Calculated properties

crystal & case & theory & remark & result \\
\hline
(10$\bar{1}$0)-oriented β-Si$_3$N$_4$ with surface concentrations of 4.5 × 10¹⁴ NH$_2$/cm² and 4.5 × 10¹⁴ NH/cm² & surface N atom (bonded to 2 H and Si, and to Si of the adsorbate; donating an H bond to N; level with the adsorbate-free surface's top heavy atom; one of 2 alike) beside intact adsorbed SiCl4, coverage 0.76 × 10¹⁴ cm⁻² & r2SCAN ΔSCF on r2SCAN+rVV10 geometries & its lab check passed, but had no case like this & binding energy E$_b$ of the nitrogen 1s level with respect to the vacuum level of the surface without adsorbates (calibrated to one measured line) 403.35 eV; N 1s chemical shift referenced to the substrate's own N 1s line 2.00 eV; N 1s core-level shift excluding final-state screening, relative to the same line of the substrate 1.39 eV; final-state relaxation term in BE(N 1s) − BE(substrate N 1s) 0.61 eV \\
OH-terminated m-ZrO$_2$($\bar{1}$11) (4.5 bridging OH nm⁻²) & N atom (in C4H13HfN2O; bonded to 2 C and Hf) of the adsorbed product of the step O-Hf(NMe2)3* + H2O → O-Hf(NMe2)2(OH)* + HNMe2 (earlier: Hf(NMe2)4 binds at O-H and loses NMe2 as HNMe2), coverage 0.75 × 10¹⁴ cm⁻² & r2SCAN ΔSCF on r2SCAN+rVV10 geometries & its lab check passed, but had no case like this; the product may have lower forms & binding energy E$_b$ of the nitrogen 1s level with respect to the vacuum level of the surface without adsorbates (calibrated to one measured line) 402.37 eV \\
OH-terminated m-HfO$_2$(001) (7.6 bridging OH nm⁻²) & N atom (in C8H24N4Ta; bonded to 2 C and Ta, and to Hf of the surface; one of 2 alike) of the adsorbed product of the step O-H* + Ta(NMe2)5 → O-Ta(NMe2)4* + HNMe2, coverage 0.95 × 10¹⁴ cm⁻² & r2SCAN ΔSCF on r2SCAN+rVV10 geometries & its lab check passed, but had no case like this; the product may have lower forms & binding energy E$_b$ of the nitrogen 1s level with respect to the vacuum level of the surface without adsorbates (calibrated to one measured line) 402.82 eV \\
α-cristobalite SiO2(101) with 4.9 NH2 per nm² & surface N atom (bonded to 2 H and Si, and to Hf of the adsorbate; level with the adsorbate-free surface's top heavy atom) beside intact adsorbed HfCl4, coverage 0.61 per nm² & r2SCAN ΔSCF on r2SCAN+rVV10 geometries & its lab check passed, but had no case like this; one of several forms of this termination; the surface is metastable, as it has a lower form & binding energy E$_b$ of the nitrogen 1s level with respect to the vacuum level of the surface without adsorbates (calibrated to one measured line) 403.94 eV \\
OH/H-terminated Ge(100)-(2×1) (one of each per dimer, all OH on the same side of the dimer row) & N atom (in F2N; bonded to 2 F, and to Ge of the surface) of reacted NF3 (split into F2N (on Ge) and F (on Ge)), coverage 0.78 × 10¹⁴ cm⁻² & HSE06 ΔSCF on r2SCAN+rVV10 geometries & other products may be lower; less sure, as electrons probably drifted into a level that the hole pulls down & binding energy E$_b$ of the nitrogen 1s level with respect to the vacuum level of the surface without adsorbates (calibrated to one measured line) 407.19 eV \\
am-Ta$_2$O$_5$ with a surface OH concentration of 4.7 per nm² & N atom (in C8H24N4Ta; bonded to 2 C and Ta; accepting an H bond from O; one of 4 alike) of the adsorbed product of the step O-H* + Ta(NMe2)5 → O-Ta(NMe2)4* + HNMe2, coverage 0.79 × 10¹⁴ cm⁻² & PBEsol ΔSCF on r2SCAN+rVV10 geometries & its lab check passed, but had no case like this; one small patch, and a learned potential made the glass; the surface is metastable, as it has a lower form; the product may have lower forms & binding energy E$_b$ of the nitrogen 1s level with respect to the vacuum level of the surface without adsorbates (calibrated to one measured line) 402.44 eV \\
clean (10$\bar{1}$0) surface of AlN & N atom (in C2H6N; bonded to 2 C, and to Al of the surface) of reacted Sn(NMe2)4 (split into C4H12N2Sn (on Al and N), C2H6N (on Al and N) and C2H6N (on Al)), coverage 0.59 × 10¹⁴ cm⁻² & r2SCAN ΔSCF on r2SCAN+rVV10 geometries & its lab check passed, but had no case like this; other products may be lower & binding energy E$_b$ of the nitrogen 1s level with respect to the vacuum level of the surface without adsorbates (calibrated to one measured line) 402.65 eV; N 1s chemical shift referenced to the substrate's own N 1s line 1.54 eV; N 1s core-level shift excluding final-state screening, relative to the same line of the substrate 1.09 eV; final-state relaxation term in BE(N 1s) − BE(substrate N 1s) 0.45 eV \\
clean Mo(110) & N atom (bonded to 2 C and Si, and to Mo of the surface) of intact adsorbed SiH3(NMe2), coverage 0.89 × 10¹⁴ cm⁻² & PBEsol ΔSCF on r2SCAN+rVV10 geometries & its lab check passed, but had no case like this; at best metastable, as a reacted form is lower & N 1s BE (vs. E$_F$, one-point calibration to experiment) 399.00 eV \\